First-principles data

[r²SCAN] Hf2Ni5N (Cmcm, orthorhombic) (remark: the magnetic order is undecided): net magnetic moment μ = 0.1 μB per atom
[r²SCAN] Fe2Rh3Si (P-3m1, trigonal): calculated VBM–CBM gap = 0.0 eV
[r²SCAN] GdIn2O4 (Cm, monoclinic): calculated VBM–CBM gap = 0.0 eV
[r²SCAN] TaMoCrC (P4/nmm): V/N = 13 Å³ per atom
[r2SCAN+rVV10] Ta3Te5 (C2/m, monoclinic): ρ = 9.27 g/cm³, decomposition energy (negative if stable) = 14 meV per atom, cohesion energy = 5.10 eV atom⁻¹, Fermi-level density of states = 0.38 per eV per atom
[r2SCAN+rVV10] NiTiB6N6F6 (P312, trigonal): E_form = -2.1 eV atom⁻¹
[HSE] BaLaTc2O5N (P4/mmm, tetragonal): max. atomic moment = 1.37 μB, μ_0M_s = 0.00 T
[r²SCAN] Zr3Ta3Si2B (P-62m, hexagonal), (10-10) face: surface energy = 2.4 J m-2
[r²SCAN] scandium sesquisulfide (Sc2S3) (Fddd, orthorhombic): net magnetic moment μ = 0.0 μB per atom
[PBEsol+DMFT at 600 K with a fixed double counting, paramagnetic] Ni7S16 (R-3, rhombohedral), double counting: fixed, kelvin: 600: Eg (DMFT, paramagnetic) = 0.0 eV, mass enhancement m*/m from DFT+DMFT = 1.80, Sommerfeld constant per formula unit calculated within DMFT = 70.3 mJ/(mol K²), largest long-time local moment (z component, paramagnetic DMFT) = 0.50 μB, maximum instantaneous local moment along a single axis (DMFT) = 1.15 μB
[r²SCAN] MnRhSi (Pnma, orthorhombic), (100) face: vacuum work function = 3.9 eV
[r2SCAN+U] AlMo2(BO3)3 (P321, trigonal): max. atomic moment = 1.80 μB, μ_0M_s = 0.00 T, energy advantage of parallel spin alignment over the best alternative arrangement = -10 meV per magnetic atom
[r2SCAN+rVV10] Ag5SbPON (P1, triclinic): ρ = 7.85 g/cm³, decomposition energy (negative if stable) = 46 meV per atom, cohesion energy = 3.71 eV atom⁻¹, Fermi-level density of states = 0.18 per eV per atom
[r²SCAN] LiV2Cr2Co2B12 (Immm, orthorhombic), no spin: modulus of rigidity (G) = 223 GPa, Young's modulus (Y) = 527 GPa
[revTPSS] Nb2WMn (Fm-3m, cubic): ρ = 11.45 g/cm³, Fermi-level density of states = 0.71 per eV per atom
[r2SCAN+DMFT at 600 K with a fixed double counting] Li2Ti5Se8 (Cm, monoclinic), double counting: fixed, bands: r2scan, kelvin: 600: spectral weight on magnetic ions normalised to the total at the poorer edge of the DMFT energy gap, assigned 0 if there is no gap or a broad band sets it = 0.00 %